Computed values

With r2SCAN+rVV10, we obtain for HfO2 (polar orthorhombic Pca2₁) doped with Al on 12.5% of the cation sublattice and charge-balanced by vacancies on 3.12% of O sites ((001)-oriented film at 0% epitaxial strain, biaxial, one Hf28Al4O62 special quasirandom structure, uniform switching in which polar layers become spacers and vice versa) (remark: not checked against measurements; a more distorted form of the stress-free polar phase is lower) a switching barrier of 16.4 meV per formula unit, an energy of the reversed state relative to the start, with the dopants left in place of -20.9 meV per formula unit and a spontaneous polarization (half the charge switched along c) of 30.5 μC/cm².
With r2SCAN meta-GGA, we obtain for W on Hf's site next to interstitial H in HfZrO4 in Pc (polar orthorhombic phase, Hf and Zr in alternate (001) planes, charge -2, C1 symmetry, local vibrational mode: the 2nd highest of 3) a share of the mode's kinetic energy (on the defect's H) of 0.96.
With r2SCAN meta-GGA, we obtain for O bound to a monovacancy in Re (rhenium) in #194 (oxygen with 3 Re in its first coordination shell) a Bader charge of O of -1.01 e and a Bader volume of O of 9.2 Å³.
With LC-ωPBE-D3(BJ)/SMD//B3LYP-D4, we obtain for H3PO4-assisted hydrolysis of the Si-O bond of Si(CF3)(OH)2-OSiH3 in water (cluster model of a low-k film or silane monolayer) (microsolvated by 3 extra waters, 1 mol/L etchant, associative route, not the most favorable path found) (remark: this method missed its lab check) a Gibbs energy barrier at 25 °C (largest rise from the reactants or any minimum reached first) of 52.3 kJ/mol.
Calculations on the reaction CH3* → CH3(g) (desorption of a radical) at a surface N atom on otherwise H-covered InN(000-1) (H on three top atoms in four, a neighbouring N bears H, 1.30 nm² cell) with rev-vdW-DF2//r2SCAN+rVV10 (remark: not checked against measurements) yield a desorption energy of 3.75 eV.
Calculations on InF3 + GeH4 → InHF2 + GeH3F (gas-phase ligand exchange) with ωB97M-V//ωB97X-D3(BJ) (remark: not checked against measurements) yield a reaction enthalpy at 298 K of -40.4 kJ/mol, a Gibbs energy of reaction at 100 °C and 1 bar of -47.2 kJ/mol, a Gibbs energy of reaction at 200 °C and 1 bar of -49.3 kJ/mol, a Gibbs energy of reaction at 300 °C and 1 bar of -51.4 kJ/mol and a Gibbs energy of reaction at 400 °C and 1 bar of -53.7 kJ/mol.
Calculations on an individual Hf atom on the (10-10) surface of Ru with DFT (PBEsol) (remark: the same calculation in r2SCAN+rVV10 missed its lab check on barriers; the search for paths was incomplete) yield a hopping diffusion barrier in the easiest direction of 0.073 eV and a hopping diffusion barrier in the second easiest direction of 1.296 eV.
With transition-state theory on HSE06-D3(BJ)//r2SCAN+rVV10 with a CCSD(T) cluster correction, we obtain for the etch step (*O)3SiF + HF(g) → (*O)2SiF2 + *OH (HF breaking the Si-O back bond, with a neighbouring group of the surface as the proton's relay) on low quartz SiO2(10-10) with 7.6 vicinal silanols per square nanometre (simulation box with 1.31 nm² in-plane area) (remark: r2SCAN+rVV10 missed its lab check on barriers) a log10 of the rate of crossing the barrier in s⁻¹ (from the gas at 1 Torr, per free site, 25 °C) of -21.6, a log10 of the rate of crossing the barrier in s⁻¹ (from the gas at 1 Torr, per free site, 250 °C) of -11.6, a log10 of the rate of crossing the barrier in s⁻¹ (from the gas at 1 Torr, per free site, 600 °C) of -6.2, a log10 of the rate constant of crossing the barrier in s⁻¹ (from the adsorbed state, 25 °C) of -21.1, a log10 of the rate constant of crossing the barrier in s⁻¹ (from the adsorbed state, 250 °C) of -6.9 and a log10 of the rate constant of crossing the barrier in s⁻¹ (from the adsorbed state, 600 °C) of 0.6.
Calculations on a Zn atom (bonded to 4 O; 3.26 Å from the defect) at interstitial H (charge -1; as H on metal; nearest metals Zn at 1.7 Å, Zn at 1.7 Å, Ga at 2.9 Å, Zn at 3.2 Å and Zn at 3.2 Å) in amorphous Ga-Zn oxide (Ga:Zn = 1:5) with HSE06 on r2SCAN geometries (remark: such values missed their lab check; a learned potential made the glass; usually not the lowest form at this charge) yield a quadrupole coupling C_Q of ⁶⁷Zn of 18.6 MHz.
With rev-vdW-DF2//r2SCAN+rVV10, we obtain for the reaction S(g) → S(surface) on Cu(100) surface carrying 15.8 adsorbed sulfur atoms per nm², with no termination before adsorption (periodic surface cell, 1.01 nm² in area) (remark: r2SCAN+rVV10 missed its lab check; a rebuilt layer, which a real surface needn't reach) a mean reaction energy (from zero up to this coverage) of -3.99 eV.
Calculations on sulfur at the oxygen position adjacent to calcium at the hafnium position in m-hafnia (lowest-energy configuration for each charge state) with r2SCAN meta-GGA (remark: not checked against measurements) yield a transition level above valence band (0/-2) of 1.89 eV, a pressure coefficient of the transition level's height above the valence band (0/-2) of -20 meV/GPa and a pressure coefficient of the transition level's depth below the conduction band (0/-2) of 25 meV/GPa.
With ωB97M-V//r2SCAN+rVV10, we obtain for the ligand transfer F* + TiCl4 → Cl* + TiFCl3, which hands Cl to a top Al atom (originally bonded to 3 O and 3 F; already with 2 Cl in place of as many F) on fluorinated α-Al2O3(0001), with 15.3 F per nm² (1.37 nm² cell) (remark: r2SCAN+rVV10 missed its lab check on barriers; a higher saddle may lie on the way; a lower path may exist; a surface atom is also pulled from its site; the saddle may be that of another motion) an activation barrier (from the adsorbed state) of 2.04 eV, a transition-state energy (relative to the separated reactants) of 1.64 eV and a reverse barrier (from an intermediate) of 0.68 eV.
With HISS, we obtain for a regular As-As bond with added 2 F near the interface of Al2O3 on As-terminated In0.5Ga0.5As(001) (bottom As-terminated (001) In0.5Ga0.5As/Al2O3 interface #2, site 1.2 Å into In0.5Ga0.5As) (remark: one site in one model; shallow levels aren't counted; the passivant doesn't stay bonded at the defect; includes a wider rearrangement of the stack) a stable charge with the Fermi level at the VBM of In0.5Ga0.5As of 0.00 e and a stable charge with the Fermi level at the CBM of In0.5Ga0.5As of -2 e.
With RPBE, we obtain for Si interface diffusion at the Ru(0001) ∥ TiN(111) CSL interface (Ti termination) (commensurate 16:13 interface supercell, rotated 13.9°, TiN strained 0.3%/0.3%) (remark: the same calculation in r2SCAN missed its lab check; an idealized interface) an energy of the substitutional Si above the most stable state of Si there of 0.00 eV and an energy of the pair of substitutional Si and a vacancy on Ru sites above the most stable state of Si there of 1.39 eV.
Calculations on the C(CH2CH3)(SiI3)CHCHCHCH ring adsorbed on Co/Si-terminated CoSi2(110) with r2SCAN+rVV10//rev-vdW-DF2 (remark: the same calculation in rev-vdW-DF2 missed its lab check on binding energies) yield a harmonic free energy of adsorption at 10 Pa (200 °C) of 0.16 eV, a harmonic free energy of adsorption at 10 Pa (300 °C) of 0.46 eV and a harmonic free energy of adsorption at 10 Pa (400 °C) of 0.75 eV.
Calculations on the gas-phase reaction Hf(N(CH3)2)3Cp + cyclo[OSiH2OSiH2] → Hf(OSiH2OSiH2(cyclo[CHCHCHCHCH]))(N(CH3)2)3 (second reactant: a molecular model of a siloxane ring of two Si; surface modeled: silica) with ωB97M-V//ωB97X-D3(BJ) (remark: not checked against measurements) yield a reaction enthalpy at 298 K of -70.7 kJ/mol, a Gibbs energy of reaction at 100 °C and 1 bar of -15.6 kJ/mol, a Gibbs energy of reaction at 200 °C and 1 bar of 1.3 kJ/mol, a Gibbs energy of reaction at 300 °C and 1 bar of 18.3 kJ/mol and a Gibbs energy of reaction at 400 °C and 1 bar of 35.5 kJ/mol.
Calculations on P on Te's site in Mg3CdTe4 in P-43m (an ordered alloy) with HSE06 hybrid DFT yield a distance from the P atom to its nearest neighbour, Mg (charge +1) of 2.48 Å and a displacement of the P atom from the lattice site (charge +1) of 0.99 Å.
Calculations on the 180° DW on (010) in o-ZrO2 (Pca21) (Pbca-like wall (tetragonal mode reversed, polar layers in register), εa = 0%, εb = +3%) with LDA on r2SCAN+rVV10 geometries (remark: not checked against measurements) yield a wall energy of -2.3 mJ/m².
Calculations on the reaction BH2* → BH* + H* (decomposition of an adsorbed fragment; the group's H moves to a surface Si atom that is three or more bonds from its site, and its B atom bonds to a surface Si atom that is two bonds from its site) at the two atoms of one dimer (Si-BH2 and Si-H) on otherwise clean Si0.5Ge0.5(001)-(2×1) strained to the Si lattice constant (−2.0%) (slab model with a 2.36 nm² lateral cell) with transition-state theory on HSE06-D3(BJ)//r2SCAN+rVV10 (remark: r2SCAN+rVV10 missed its lab check on barriers; a state with two lone dangling bonds may have a lower, spin-polarized form; one random arrangement of the alloy; the surface rearranged as it relaxed) yield a log10 of the rate constant of crossing the barrier in s⁻¹ (400 °C) of -3.0 and a log10 of the rate constant of crossing the barrier in s⁻¹ (600 °C) of 0.8.
With r2SCAN on HSE06 geometries, we obtain for nickel at the yttrium position in C-type yttria (charge -2, spin 1/2, on the Y site with 6 O at a mean 2.28 Å, about C1 symmetry, nucleus: Ni with 3 O at 2.01 to 2.06 Å, part of the defect and with the most spin) a net spin on the atom (in its Voronoi cell) of 1.010 electrons.
Calculations on Ru-site In in amorphous Ru37Ta37N26 (averaged over sites) with r2SCAN meta-GGA (remark: not checked against measurements; a learned potential made the glass; only 1 site gave a value; sites were chosen for an easy hop of the host's atom) yield a binding energy to a neighbouring Ru vacancy (positive if they attract) of -0.40 eV.
Calculations on a Ga atom (bonded to 4 O; 3.95 Å from the defect) at an O vacancy holding one H (charge -1; as H on metal; the missing O was bonded to 1 In and 3 Zn; nearest metals Zn at 2.0 Å, Zn at 2.2 Å, In at 2.2 Å, Zn at 2.4 Å and Zn at 3.2 Å) in amorphous In-Ga-Zn oxide (In:Ga:Zn = 2:1:3) with HSE06 on r2SCAN geometries (remark: such values missed their lab check; a learned potential made the glass; it may ionize in a larger cell; metals trap two of the electrons, and in HSE06 such forms are almost never as stable as charge +1) yield a quadrupole coupling C_Q of ⁷¹Ga of 16.3 MHz.
Calculations on a surface Pt atom (bonded to H and 9 Pt; 0.1 Å above the adsorbate-free surface's top heavy atom; one of 3 alike) beside the adsorbed product of the step H2O → OH* + H* (H2O dissociates at a bond to H) on bare Pt(111) slab (θ = 0.94 nm⁻²) with r2SCAN+rVV10 (remark: the program warned about the relaxation's electronic state; the product may have lower forms) yield a bond length Pt-H of 1.84 Å, a shortest bond length Pt-Pt of 2.72 Å and a longest bond length Pt-Pt of 2.86 Å.
With HISS, we obtain for copper at the titanium position in tetragonal STO in #140 (total spin moment of 1 μB in the 0 charge state and 2 μB in the -1 charge state, with a metastable structure in the 0 charge state) (remark: may be a broken-symmetry spin state; depends on the cell's size; may include a distortion of the host itself) a mass-weighted displacement ΔQ between the charge states (0/-1) of 2.63 amu^½ Å and a largest displacement of an atom between the charge states (0/-1) of 0.16 Å.
With LAK on r2SCAN geometries, we obtain for a Ga atom (bonded to 4 O; 2.83 Å from the defect) at an O vacancy (charge +2; the missing O was bonded to 2 In and 1 Ga; nearest metals In at 1.7 Å, Ga at 2.1 Å, In at 2.5 Å, Ga at 2.8 Å and Zn at 3.0 Å) in amorphous indium gallium zinc oxide with an atomic ratio of In:Ga:Zn = 2:3:1 (remark: such values missed their lab check; a learned potential made the glass; includes a lasting rearrangement of the glass) a quadrupole coupling C_Q of ⁷¹Ga of 5.9 MHz.
With rev-vdW-DF2, we obtain for atomic N adsorbed on the clean TiC(100) surface (θ = 0.82 nm⁻²) (remark: a bond of the surface opens) a shortest bond from adsorbate N to surface C of 1.22 Å.
With G0W0@ωB97X-D3(BJ)//ωB97X-D3(BJ), we obtain for gaseous Nb(NH2)2 (name: diamidoniobium) (remark: not checked against measurements) a binding energy of occupied level 1 (counted from the highest, with levels of like energy grouped) of 6.7 eV, a binding energy of occupied level 2 (counted from the highest, with levels of like energy grouped) of 6.9 eV, a binding energy of occupied level 3 (counted from the highest, with levels of like energy grouped) of 6.9 eV, a binding energy of occupied level 4 (counted from the highest, with levels of like energy grouped) of 9.5 eV, a binding energy of occupied level 5 (counted from the highest, with levels of like energy grouped) of 10.0 eV and a binding energy of occupied level 6 (counted from the highest, with levels of like energy grouped) of 12.3 eV.
With HSE06 (partly with r2SCAN force constants) + T-matrix and Boltzmann transport, we obtain for Fe on In's site in ZnInGaO4 in R3m (ordered model, neutral, 5 unpaired electrons, 1e20 defects/cm³) (remark: the same calculation in r2SCAN missed its lab check; leaves out scattering by the defect's spin or reorientation; the real, disordered material conducts heat much less well) a lattice thermal conductivity at 300 K (along c) of 17.1 W/(m K).
With rev-vdW-DF2, we obtain for I on IrSi(011) (b < a < c), Si-terminated and precovered with 7.6 Si adatoms/nm² (slab area 1.57 × 10⁻¹⁴ cm² per cell) (remark: the surface itself rearranges) a net Bader charge on the adsorbate of -0.45 e, a work function change on adsorption of 0.01 eV and a highest harmonic wavenumber of the adsorbate of 133 cm-1.
Calculations on migration of the iodine interstitial in Ni3Al (trinickel aluminide) in #221 (stable configuration: substitutional I on the Al sublattice plus the ejected Al atom) with PBEsol + harmonic transition-state theory on rescaled r2SCAN geometries and vibrations (remark: not checked against measurements; run without spin, though r2SCAN would give the crystal moments; the lowest interstitial has a host atom off its site, which may take a high barrier to reach; in the undisturbed crystal it would dissolve less, bind to vacancies much more strongly and perhaps move faster; the small cell strains the interstitial, raising its energy; the small cell strains the saddle, raising its energy; one saddle of the network is mostly a move of host atoms, with an assumed prefactor; most of the impurity would be trapped at vacancies, so a measured diffusivity would be lower; reaching this path from the most stable site may cost more) yield a log10 of the diffusivity in m²/s (100 °C) of -22.6, a log10 of the diffusivity in m²/s (400 °C) of -16.2, a log10 of the diffusivity in m²/s (800 °C) of -13.3, an activation energy of diffusion (Arrhenius slope at 400 °C) of 1.05 eV and a log10 of the diffusion prefactor D0 in m²/s (400 °C) of -8.4.
Calculations on gaseous WOCl4 (name: tetrachlorooxotungsten) with G0W0@ωB97X-D3(BJ)//ωB97X-D3(BJ) (remark: not checked against measurements) yield a binding energy of occupied level 1 (counted from the highest, with levels of like energy grouped) of 11.2 eV, a binding energy of occupied level 2 (counted from the highest, with levels of like energy grouped) of 11.9 eV, a binding energy of occupied level 3 (counted from the highest, with levels of like energy grouped) of 12.3 eV, a binding energy of occupied level 4 (counted from the highest, with levels of like energy grouped) of 13.1 eV, a binding energy of occupied level 5 (counted from the highest, with levels of like energy grouped) of 13.6 eV and a binding energy of occupied level 6 (counted from the highest, with levels of like energy grouped) of 14.5 eV.
With binary-encounter-Bethe (BEB) theory on G0W0 levels//ωB97X-D3(BJ), we obtain for gaseous WClBr4 (name: tetrabromochlorotungsten) (remark: not checked against measurements) a total electron-impact ionization cross section at 10 eV of 0.144 Å², a total electron-impact ionization cross section at 12 eV of 1.63 Å², a total electron-impact ionization cross section at 15 eV of 5.73 Å², a total electron-impact ionization cross section at 20 eV of 12.4 Å², a total electron-impact ionization cross section at 30 eV of 20.3 Å² and a total electron-impact ionization cross section at 50 eV of 25.4 Å².